PBEsol run on monoclinic Ba2SrPbPt2O6 (space group Cm, #8) finished: bulk modulus K = 104 GPa
PBEsol run on Hf2MoCu (space group Fm-3m) finished: bulk modulus K = 162 GPa
PET-OMat-S (machine-learned potential) run on rhombohedral Ti2RhN (space group R-3m, #166) finished: bulk modulus K = 204 GPa
PET-MAD-S 1.6 (machine-learned potential) run on rhombohedral Ca2MgZn3 (space group R-3m, #166) finished: bulk modulus K = 41 GPa
PBEsol run on rhombohedral Cs3NbSe3Te (space group R3m, #160) finished: bulk modulus K = 13 GPa
SevenNet-l3i5 (machine-learned potential) run on monoclinic RbKAs2F8 (space group C2, #5) finished: bulk modulus K = 11 GPa
PBEsol run on CrCu3 (space group Pm-3m) (remark: not the ground state) finished: bulk modulus K = 144 GPa
PBEsol run on tetragonal Sr2PbSnO (space group P4/mmm, #123) finished: bulk modulus K = 52 GPa